Relaxed structures from a DFT study of C on O's site next to a vacancy of O in HfZrO4 (Pc); polar orthorhombic phase, Hf and Zr in alternate (001) planes, at a 3-fold site of O

They can include metastable forms, forms that only their symmetry keeps from distorting, and reference structures, such as a clean host or a free molecule. Many lattices were held, and may come from another functional. Learned potentials proposed many of the starting structures, and made any amorphous part.

A supercell with the defect (1 C, 16 Hf, 62 O and 16 Zr atoms, charge +2), relaxed in r2SCAN:
95
Lattice="10.5309 0 -0.0159 -0.0154 5.0511 10.1562 5.2654 -10.1022 -0.008" pbc="T T T"
Hf 5.463 -8.893 0.013
Hf 10.701 -8.924 0.023
Hf 8.08 -6.229 0.011
Hf 13.33 -6.206 -0.008
Hf 2.837 -1.177 0.021
O 11.934 -5.232 1.238
O 4.049 -4.874 1.239
O 9.313 -4.857 1.25
O 6.704 -0.224 1.235
O 9.328 0.172 1.221
O 6.687 -5.233 1.264
O 1.433 -0.185 1.275
O 4.077 0.179 1.282
O 5.937 -7.932 1.827
O 8.599 -7.225 1.815
O 13.83 -7.201 1.829
O 5.967 -2.871 1.782
O 11.228 -2.868 1.756
O 3.356 -2.167 1.809
O 8.606 -2.181 1.755
O 11.267 -7.959 1.873
Zr 7.818 1.103 2.394
Zr 5.104 -6.209 2.545
Zr 10.364 -6.243 2.511
Zr 7.744 -3.866 2.527
Zr 13.008 -3.851 2.481
Zr 10.391 -1.194 2.526
Zr 5.129 -1.185 2.568
Zr 2.467 1.178 2.556
O 11.794 -5.267 3.792
O 6.512 -5.246 3.831
O 9.149 -4.864 3.809
O 3.947 -4.732 3.768
O 1.204 -0.182 3.828
O 6.539 -0.027 3.795
O 3.831 0.171 3.819
O 9.113 0.216 3.782
O 9.863 -7.268 4.345
O 14.902 -7.251 4.334
O 12.43 -2.864 4.319
O 7.144 -2.816 4.337
O 9.782 -2.184 4.341
O 7.136 -7.89 4.364
O 4.574 -2.139 4.412
Hf 13.318 -6.021 5.025
Hf 10.661 1.201 5.046
Hf 8.099 -6.23 5.058
Hf 5.466 -3.866 5.078
Hf 10.698 -3.852 5.059
Hf 2.775 -1.169 5.074
Hf 8.063 -1.132 5.059
Hf 5.389 1.112 5.11
C 7.291 2.215 5.846
O 6.744 -5.235 6.341
O 14.581 -5.05 6.336
O 9.327 -4.84 6.335
O 11.932 -0.158 6.327
O 9.314 0.159 6.319
O 11.954 -5.19 6.359
O 6.558 -0.39 6.365
O 4.013 0.192 6.358
O 6.042 2.24 6.792
O 11.202 -2.872 6.873
O 3.292 -2.204 6.866
O 8.564 -2.148 6.876
O 11.094 2.2 6.854
O 3.347 2.87 6.874
O 5.883 -2.996 6.962
Zr 10.331 -6.154 7.63
Zr 7.754 -3.825 7.615
Zr 5.048 -1.234 7.622
Zr 10.376 -1.184 7.609
Zr 7.684 0.992 7.59
Zr 2.448 1.188 7.618
Zr 5.256 -6.163 7.696
Zr 12.986 -3.851 7.662
O 6.529 -5.218 8.928
O 11.736 -5.23 8.896
O 9.123 -4.855 8.9
O 14.399 -4.885 8.869
O 6.445 -0.221 8.902
O 11.746 -0.181 8.883
O 9.124 0.148 8.888
O 3.822 0.189 8.885
O 7.137 2.188 9.338
O 9.73 2.803 9.285
O 1.85 2.238 9.406
O 4.514 2.845 9.398
O 7.168 -2.854 9.456
O 12.427 -2.87 9.463
O 4.499 -2.202 9.463
O 9.803 -2.202 9.452
Hf 5.426 1.173 10.142
Hf 10.672 1.16 10.119
Hf 8.05 3.825 10.102

A supercell with the defect (1 C, 16 Hf, 62 O and 16 Zr atoms, charge +2), relaxed in HSE06:
95
Lattice="10.5309 0 -0.0159 -0.0154 5.0511 10.1562 5.2654 -10.1022 -0.008" pbc="T T T"
Hf 5.464 -8.883 0.025
Hf 10.699 -8.917 0.033
Hf 8.08 -6.233 0.022
Hf 13.331 -6.209 0
Hf 5.443 -3.872 -0.005
Hf 2.834 -1.18 0.03
O 11.947 -5.22 1.245
O 4.06 -4.885 1.243
O 6.72 -0.214 1.237
O 9.34 0.164 1.23
O 6.7 -5.22 1.27
O 9.327 -4.87 1.256
O 1.447 -0.171 1.285
O 4.09 0.167 1.288
O 11.244 -2.852 1.742
O 8.622 -2.198 1.74
O 5.955 -7.912 1.815
O 8.617 -7.242 1.803
O 13.848 -7.222 1.81
O 5.981 -2.857 1.773
O 3.368 -2.183 1.797
O 11.284 -7.945 1.864
Zr 7.821 1.096 2.396
Zr 10.363 -6.246 2.521
Zr 7.744 -3.864 2.535
Zr 13.007 -3.848 2.489
Zr 10.392 -1.198 2.533
Zr 5.098 -6.21 2.553
Zr 5.124 -1.189 2.576
Zr 2.466 1.181 2.568
O 11.79 -5.262 3.799
O 6.502 -5.236 3.833
O 9.14 -4.876 3.811
O 3.937 -4.741 3.768
O 1.192 -0.171 3.83
O 6.527 -0.018 3.793
O 3.821 0.159 3.822
O 9.102 0.2 3.782
O 9.86 -7.279 4.333
O 14.892 -7.259 4.318
O 12.42 -2.854 4.303
O 7.136 -2.808 4.322
O 9.775 -2.195 4.325
O 7.129 -7.88 4.352
O 4.565 -2.148 4.396
Hf 13.315 -6.023 5.037
Hf 8.098 -6.233 5.069
Hf 5.467 -3.863 5.081
Hf 10.699 -3.847 5.07
Hf 2.774 -1.174 5.083
Hf 8.062 -1.138 5.066
Hf 5.39 1.113 5.119
Hf 10.658 1.207 5.053
C 7.278 2.22 5.86
O 14.596 -5.071 6.336
O 9.339 -4.851 6.343
O 11.938 -0.146 6.333
O 9.315 0.157 6.325
O 6.756 -5.225 6.35
O 11.965 -5.176 6.367
O 6.561 -0.386 6.373
O 4.019 0.18 6.363
O 6.049 2.248 6.789
O 11.102 2.218 6.839
O 5.897 -2.982 6.946
O 11.213 -2.852 6.859
O 3.305 -2.223 6.854
O 8.576 -2.161 6.862
O 3.356 2.856 6.864
Zr 10.326 -6.156 7.645
Zr 7.752 -3.819 7.623
Zr 5.045 -1.236 7.626
Zr 10.369 -1.183 7.617
Zr 7.674 0.99 7.594
Zr 2.445 1.189 7.625
Zr 5.261 -6.162 7.707
Zr 12.979 -3.846 7.675
O 6.517 -5.201 8.934
O 11.72 -5.216 8.899
O 9.109 -4.867 8.901
O 14.385 -4.898 8.867
O 6.427 -0.208 8.903
O 11.729 -0.167 8.884
O 9.107 0.136 8.89
O 3.806 0.178 8.885
O 7.13 2.197 9.327
O 9.725 2.794 9.27
O 12.415 -2.856 9.447
O 7.158 -2.84 9.44
O 4.49 -2.214 9.445
O 9.795 -2.214 9.434
O 1.841 2.252 9.386
O 4.506 2.838 9.389
Hf 10.671 1.166 10.127
Hf 8.052 3.817 10.106

A supercell with the defect (1 C, 16 Hf, 62 O and 16 Zr atoms, charge +2), relaxed in PBEsol:
95
Lattice="10.5309 0 -0.0159 -0.0154 5.0511 10.1562 5.2654 -10.1022 -0.008" pbc="T T T"
Hf 5.464 -8.893 0.011
Hf 10.702 -8.925 0.021
Hf 8.082 -6.231 0.013
Hf 13.331 -6.207 -0.009
Hf 2.839 -1.18 0.02
O 11.936 -5.233 1.247
O 4.049 -4.877 1.244
O 6.704 -0.226 1.239
O 9.328 0.169 1.226
O 6.687 -5.233 1.273
O 9.315 -4.86 1.259
O 1.432 -0.186 1.282
O 4.076 0.177 1.288
O 5.943 -7.928 1.823
O 8.605 -7.231 1.813
O 13.838 -7.208 1.824
O 5.972 -2.869 1.778
O 11.233 -2.866 1.756
O 3.362 -2.173 1.806
O 8.61 -2.185 1.753
O 11.273 -7.956 1.867
Zr 7.817 1.099 2.39
Zr 5.101 -6.208 2.543
Zr 10.364 -6.244 2.512
Zr 7.742 -3.868 2.528
Zr 13.006 -3.854 2.482
Zr 10.388 -1.193 2.523
Zr 5.127 -1.184 2.565
Zr 2.464 1.175 2.552
O 11.792 -5.265 3.795
O 6.51 -5.247 3.835
O 9.148 -4.864 3.812
O 3.948 -4.73 3.768
O 1.202 -0.182 3.831
O 6.538 -0.027 3.794
O 3.829 0.172 3.819
O 9.112 0.219 3.783
O 9.864 -7.267 4.343
O 14.901 -7.248 4.33
O 12.431 -2.867 4.315
O 7.144 -2.817 4.331
O 9.782 -2.18 4.338
O 7.135 -7.892 4.357
O 4.574 -2.135 4.406
Hf 13.318 -6.022 5.026
Hf 10.661 1.203 5.046
Hf 8.099 -6.231 5.057
Hf 5.467 -3.865 5.076
Hf 10.699 -3.852 5.057
Hf 2.775 -1.169 5.071
Hf 8.063 -1.127 5.057
Hf 5.387 1.109 5.109
C 7.277 2.219 5.858
O 6.742 -5.235 6.348
O 14.577 -5.046 6.342
O 9.322 -4.836 6.342
O 11.929 -0.158 6.334
O 9.312 0.162 6.327
O 11.948 -5.197 6.366
O 6.553 -0.393 6.372
O 4.009 0.19 6.363
O 6.053 2.243 6.788
O 11.205 -2.872 6.869
O 3.295 -2.209 6.861
O 8.566 -2.147 6.876
O 11.104 2.205 6.853
O 3.355 2.865 6.872
O 5.887 -2.992 6.959
Zr 10.324 -6.148 7.627
Zr 7.749 -3.825 7.613
Zr 5.041 -1.232 7.619
Zr 10.373 -1.185 7.608
Zr 7.68 0.979 7.593
Zr 2.442 1.187 7.618
Zr 5.253 -6.16 7.696
Zr 12.982 -3.854 7.66
O 6.527 -5.219 8.931
O 11.733 -5.232 8.899
O 9.12 -4.856 8.902
O 14.397 -4.887 8.871
O 6.443 -0.228 8.908
O 11.744 -0.184 8.886
O 9.124 0.149 8.893
O 3.82 0.19 8.886
O 7.141 2.181 9.333
O 9.737 2.806 9.286
O 9.804 -2.201 9.444
O 1.853 2.232 9.403
O 4.516 2.846 9.392
O 7.17 -2.859 9.452
O 12.428 -2.874 9.456
O 4.499 -2.202 9.455
Hf 5.428 1.173 10.141
Hf 10.674 1.158 10.121
Hf 8.051 3.821 10.1

A supercell with the defect (1 C, 16 Hf, 62 O and 16 Zr atoms, charge +2), relaxed in RPBE:
95
Lattice="10.5309 0 -0.0159 -0.0154 5.0511 10.1562 5.2654 -10.1022 -0.008" pbc="T T T"
Hf 5.462 -8.9 0.001
Hf 10.704 -8.928 0.014
Hf 8.08 -6.23 0.003
Hf 13.328 -6.207 -0.016
Hf 2.839 -1.181 0.013
O 11.919 -5.244 1.234
O 4.034 -4.861 1.237
O 9.298 -4.845 1.248
O 6.688 -0.236 1.237
O 9.314 0.18 1.217
O 6.672 -5.246 1.262
O 1.417 -0.2 1.27
O 4.061 0.191 1.28
O 5.922 -7.946 1.844
O 8.583 -7.215 1.836
O 5.958 -2.879 1.796
O 11.218 -2.876 1.773
O 3.347 -2.157 1.828
O 8.596 -2.172 1.773
O 11.254 -7.971 1.892
O 13.809 -7.183 1.863
Zr 7.811 1.108 2.391
Zr 5.1 -6.207 2.533
Zr 10.36 -6.242 2.499
Zr 7.738 -3.871 2.519
Zr 13.005 -3.856 2.472
Zr 10.384 -1.19 2.516
Zr 2.461 1.171 2.543
Zr 5.126 -1.179 2.561
O 6.517 -5.263 3.823
O 11.795 -5.277 3.775
O 9.156 -4.849 3.799
O 3.955 -4.719 3.76
O 1.213 -0.199 3.82
O 6.55 -0.035 3.79
O 3.84 0.187 3.809
O 9.117 0.235 3.776
O 14.92 -7.238 4.344
O 12.451 -2.887 4.335
O 7.154 -7.913 4.377
O 9.883 -7.245 4.357
O 7.162 -2.837 4.351
O 9.8 -2.163 4.356
O 4.595 -2.118 4.427
Hf 8.101 -6.232 5.045
Hf 13.314 -6.037 5.006
Hf 10.698 -3.855 5.047
Hf 10.664 1.198 5.038
Hf 5.464 -3.869 5.073
Hf 2.779 -1.168 5.064
Hf 8.063 -1.128 5.053
Hf 5.398 1.118 5.103
C 7.302 2.201 5.841
O 6.729 -5.249 6.334
O 14.556 -5.043 6.336
O 9.309 -4.827 6.331
O 11.924 -0.173 6.326
O 9.312 0.164 6.32
O 11.938 -5.214 6.352
O 6.551 -0.4 6.364
O 4.007 0.205 6.356
O 6.057 2.238 6.801
O 11.193 -2.893 6.894
O 3.282 -2.197 6.883
O 8.553 -2.139 6.9
O 11.086 2.187 6.871
O 3.344 2.876 6.887
O 5.868 -3.011 6.985
Zr 10.325 -6.147 7.615
Zr 12.985 -3.864 7.645
Zr 7.748 -3.83 7.605
Zr 5.044 -1.231 7.616
Zr 10.378 -1.188 7.601
Zr 7.692 0.988 7.584
Zr 2.445 1.184 7.608
Zr 5.244 -6.163 7.678
O 11.747 -5.25 8.886
O 6.535 -5.241 8.915
O 14.408 -4.873 8.862
O 9.133 -4.841 8.89
O 6.458 -0.239 8.895
O 11.759 -0.2 8.874
O 3.834 0.203 8.876
O 9.139 0.159 8.88
O 7.155 2.169 9.345
O 9.739 2.814 9.286
O 1.869 2.211 9.422
O 4.531 2.861 9.403
O 7.19 -2.881 9.471
O 12.452 -2.897 9.478
O 4.52 -2.178 9.484
O 9.826 -2.181 9.472
Hf 5.428 1.17 10.133
Hf 10.674 1.156 10.111
Hf 8.048 3.826 10.098
